DFT results

Calculations on the [Ga(C₅H₈NO₂)(H₂O)₄]2+ cation in aqueous media (octahedral, singlet, ligand bound by 1 amine N and 1 carboxyl O; ligand, in any protonation state: L-prolinate) with B3LYP-D4/C-PCM with 12 explicit outer waters yield a mean coordination bond length ⟨Ga–O(carboxyl)⟩ of 1.970 angstrom, a mean gallium–amine nitrogen bond length of 2.067 angstrom, an average gallium–water bond length of 2.010 angstrom, a hydrogen-bond number N_HB (donor: solute, acceptor: outer waters) of 8 and a no. of H-bonds accepted from outer H₂O of 3.